DFT results

Crystal & Symmetry & System & Theory & Remark & Result \\
\hline
orthorhombic InMnF3 & Ama2 & (100) surface, 6.1-Å-thick slab & HSEsol & not the ground state & largest atomic spin magnetic moment 4.351 μB \\
Sr2Au3CuGa4 & C222 & Hg substituting for Ga (site 1 of 3), 1 in 12 & N12 & doubtful: it includes the strain energy of another functional's geometry & substitution energy E_sub 0.50 eV \\